According to rev-vdW-DF2, CCHCHCHC(C)O* → CCHCHCC(C)O* + H* on Ir(211) (remark: this method missed its lab check) has an activation energy (Ea) relative to the adsorbed reactant state of 0.82 eV. According to r²SCAN+rVV10//rev-vdW-DF2, the reaction Ru(CH3)Cp(CO)* → Ru(CH3)(Cp)* + CO* on Ru(0001) (remark: the same calculation in rev-vdW-DF2 missed its lab check) has an activation energy (Ea) relative to the adsorbed reactant state of 0.24 eV. According to RPBE//rev-vdW-DF2, the reaction POF3* → PF2O* + F* on Mo(110) (remark: the top lies below the separated reactants or products) has an activation energy (Ea) relative to the adsorbed reactant state of -0.01 eV and an apparent activation energy relative to the gas-phase reactant of -0.72 eV. At the rev-vdW-DF2 level, CF4* → CF3* + F* on Rh(111) (remark: this method missed its lab check) shows an activation energy (Ea) relative to the adsorbed reactant state of 2.05 eV and an apparent activation energy relative to the gas-phase reactant of 1.89 eV. At the optB88-vdW//rev-vdW-DF2 level, oxygen transfer from adsorbed MoO2I2 to the Si-terminated (10-11) surface of hexagonal MoSi2 to form adsorbed MoOI2 (remark: the same calculation in rev-vdW-DF2 missed its lab check; it probably has a faster way to split) shows an activation energy (Ea) relative to the adsorbed reactant state of 0.64 eV and an apparent activation energy relative to the gas-phase reactant of -2.97 eV. At the rev-vdW-DF2 level, the reaction SiCl3CH2CHCH2(a) → SiCl2CH2CHCH2(a) + Cl(a) on IrSi(011), Si termination, b < a < c axis convention (remark: this method missed its lab check) shows an activation energy (Ea) relative to the adsorbed reactant state of 0.81 eV and an apparent activation energy relative to the gas-phase reactant of -0.50 eV. According to RPBE//rev-vdW-DF2, IrAl(110), Al/Ir-terminated: cyclo[CH2CH2CH2CH2CH2CH2CHCH]* → cyclo[CH2CH2CH2CHCH2CH2CHCH]* + H* has an activation energy (Ea) relative to the adsorbed reactant state of 1.69 eV and an apparent activation energy relative to the gas-phase reactant of 1.31 eV. At the optB88-vdW//rev-vdW-DF2 level, CH3NHCHCH2* → CH3NHCCH2* + H* on Co(0001) (remark: the same calculation in rev-vdW-DF2 missed its lab check) shows an activation energy (Ea) relative to the adsorbed reactant state of 0.54 eV and an apparent activation energy relative to the gas-phase reactant of -0.87 eV. At the RPBE//rev-vdW-DF2 level, the reaction Ta(CH3OH)(NH)* → Ta(NH)* + CH3OH* on N-terminated ε-TaN(10-11) shows an activation energy (Ea) relative to the adsorbed reactant state of 0.90 eV. At the RPBE//rev-vdW-DF2 level, cleavage of hydrogen from surface-bound HCHO, with HCO and H both staying adsorbed, on C54-TiSi2(111) terminated by silicon shows an activation energy (Ea) relative to the adsorbed reactant state of 1.05 eV and an apparent activation energy relative to the gas-phase reactant of 0.24 eV. At the r²SCAN+rVV10//rev-vdW-DF2 level, the formation of dmap* and SiH* from SiHOCH(CH2N(CH3)2)(CH3)* on the (111) surface of nickel (dmap: 1-dimethylamino-2-propoxide) (remark: the same calculation in rev-vdW-DF2 missed its lab check) shows an activation energy (Ea) relative to the adsorbed reactant state of 0.87 eV. At the optB88-vdW//rev-vdW-DF2 level, CHCCHCHC* dissociation into CCHCHC* and CH* on the Al-terminated θ-CuAl2(001) surface (remark: the same calculation in rev-vdW-DF2 missed its lab check; the surface itself rearranges) shows an activation energy (Ea) relative to the adsorbed reactant state of 1.56 eV. At the r²SCAN+rVV10//rev-vdW-DF2 level, the elementary step Al(CH3)2ClI* + * → Al(CH3)2I* + Cl* on Al3Ta(110) with Al termination (remark: the same calculation in rev-vdW-DF2 missed its lab check; an earlier saddle may be higher) shows an activation energy (Ea) relative to the adsorbed reactant state of 0.57 eV. According to rev-vdW-DF2, the reaction SiN(C(CH3)(NCH(CH3)2))(CH(CH3)2)* → iPr-amd* + Si* on Si-terminated CoSi2(111) (iPr-amd: N,N'-diisopropylacetamidinate) (remark: this method missed its lab check; a much lower path may exist) has an activation energy (Ea) relative to the adsorbed reactant state of 1.51 eV. According to r²SCAN+rVV10//rev-vdW-DF2, the reaction Co(iPr-dad)* → Co(CH3CH(CH3)NCHCNCH(CH3)CH3)* + H* on Co/Si-terminated CoSi(100) (iPr-dad: 1,4-diisopropyl-1,4-diazabutadiene) (remark: the same calculation in rev-vdW-DF2 missed its lab check; the energy of spin polarization is rev-vdW-DF2's; the program warned about an electronic state; the slab's lower magnetic state isn't used) has an activation energy (Ea) relative to the adsorbed reactant state of 0.62 eV. At the rev-vdW-DF2 level, the reaction CH4* → CH3* + H* on Si-terminated Mo3Si(110) (remark: this method missed its lab check; the barrier may be too low, as DFT didn't follow the whole path) shows an activation energy (Ea) relative to the adsorbed reactant state of 1.05 eV and an apparent activation energy relative to the gas-phase reactant of 0.91 eV. According to rev-vdW-DF2, the surface reaction SiH3OCH(CH2N(CH3)2)(CH3)(ads) → SiH2OCH(CH2N(CH3)2)(CH3)(ads) + H(ads) on NiSi(111) (Ni/Si termination) (remark: this method missed its lab check; the saddle has no imaginary mode on a rigid slab; it probably has a faster way to split; DFT didn't follow the whole path) has an activation energy (Ea) relative to the adsorbed reactant state of 0.92 eV and an apparent activation energy relative to the gas-phase reactant of -0.22 eV. At the r²SCAN+rVV10//rev-vdW-DF2 level, the reaction CH3CHCH2* → CH3CHCH* + H* on Hf/N-terminated HfN(100) (remark: the same calculation in rev-vdW-DF2 missed its lab check; the program warned about an electronic state) shows an activation energy (Ea) relative to the adsorbed reactant state of 1.08 eV and an apparent activation energy relative to the gas-phase reactant of -0.33 eV. At the RPBE//rev-vdW-DF2 level, the reaction AlF2I* → AlFI* + F* on Al/Co-terminated CoAl(110) (remark: a pose with a barely broken bond is lower) shows an activation energy (Ea) relative to the adsorbed reactant state of 0.65 eV. At the RPBE//rev-vdW-DF2 level, the elementary step CHOH* + * → HCO* + H* on NbSi2(10-12) with Si termination (remark: the surface itself rearranges) shows an activation energy (Ea) relative to the adsorbed reactant state of 0.51 eV. At the rev-vdW-DF2 level, loss of one H atom from adsorbed SiHOH to the surface, forming SiOH* and H*, on Si-terminated WSi2(112) in the tetragonal phase (remark: this method missed its lab check; the barrier may be too low, as DFT didn't follow the whole path) shows an activation energy (Ea) relative to the adsorbed reactant state of 0.64 eV. At the r²SCAN+rVV10//rev-vdW-DF2 level, the reaction AlH(N(CH3)2)* → Al(N(CH3)2)* + H* on Al/Rh-terminated RhAl(110) (remark: the same calculation in rev-vdW-DF2 missed its lab check) shows an activation energy (Ea) relative to the adsorbed reactant state of 0.04 eV. At the RPBE//rev-vdW-DF2 level, CH2C(O)CH2O* → CH2C(O)CHO* + H* on Cu(111) shows an activation energy (Ea) relative to the adsorbed reactant state of 0.97 eV. At the rev-vdW-DF2 level, the reaction Ti(N(CH3)2)3(NH2)(Cp)* → Ti(N(CH3)2)3(Cp)* + NH2* on N/Ti-terminated TiN(100) (remark: this method missed its lab check) shows an activation energy (Ea) relative to the adsorbed reactant state of 0.74 eV.